Task: estimate the GLLB-SC result for BaSr3O4 (Pm-3m, cubic) (at 6 GPa).
Answer: calculated band gap 5.11 eV

Q: What does DFT-LDA give for fluorite-type tin dioxide (Fm-3m, cubic) (remark: doubtful: the gap is so narrow that the bands may be crossed or inverted)?
A: The calculated band gap is 0.08 eV.
When SnO2 (P42/mnm) is measured, the band gap is 3.5 eV (approximate).

Q: What does B1WC give for Na3HF2 (P-3m1, trigonal)?
A: The calculated band gap is 4.68 eV.

Task: estimate the DFT (PBEsol) result for YAuP2 (I-4m2, tetragonal).
Answer: calculated band gap 0.00 eV